Calculations on the reaction [CHO2]* + HfCl4 → Cl* + [CHO2]HfCl3* at a full inhibitor layer of HCOOH (bound by HCOOH → CHO2* + ½ H2; 6.7 per nm²) on bare (111) face of copper (surface cell area 1.48 nm²) with r2SCAN+rVV10 yield a Bader partial charge on the reacting Cu atom in the transition-state structure of 0.16 e, a Bader partial charge on the reacting O atom in the transition-state structure of -1.21 e, a Bader partial charge on the reacting Hf atom in the transition-state structure of 2.57 e and a Bader partial charge on the reacting Cl atom in the transition-state structure of -0.58 e.